Simulation summary

| crystal | space group | case | functional | remark | result | measured |
|---|---|---|---|---|---|---|
| Mg2Co2Cd3 | #194 | - | GGA-PBE | - | largest local magnetic moment (spin contribution) 1.540 μB | - |
| BaPbRu2O6 | #121 | - | HSE | - | largest local magnetic moment (spin contribution) 1.361 μB | - |
| AgPbCr2F9 | #15 | - | PBE+U | - | largest local magnetic moment (spin contribution) 2.920 μB | - |
| Fe3SO6 | #146 | pressurized to 5 GPa | HSEsol | - | largest local magnetic moment (spin contribution) 4.038 μB | - |
| CdNi3O4 | #221 | under uniaxial strain of -0.5% in the [111] direction | DFT-LDA | doubtful | largest local magnetic moment (spin contribution) 0.000 μB | - |
| manganese disulfide | #58 | biaxially strained by +4.5% in the (001) plane, cell otherwise fixed | GGA-PBE | - | largest local magnetic moment (spin contribution) 1.713 μB; strain energy E_s 45.50 meV/atom; average in-plane normal stress (+ tensile, − compressive) 9.516 GPa | unstrained MnS2 (Pa-3): ordered moment 5 μB (for Mn, 4.2 K) |
| YCo3Ni4O12 | Im-3 | - | PBE+U | - | largest local magnetic moment (spin contribution) 2.020 μB | - |
| manganese chloride | #12 | (001) biaxial strain, ε = -2.4% | HSE | - | largest local magnetic moment (spin contribution) 4.486 μB | - |